1. trigonal MgBe2P2 [P-3m1]: DD-r²SCANH DD-r2SCANH minimum direct gap minus fundamental gap 2.16 eV
2. rhombohedral Ra3Lu4O9 [R-3]: DD-r²SCANH with spin-orbit coupling DD-r2SCANH minimum direct gap minus fundamental gap 0.00 eV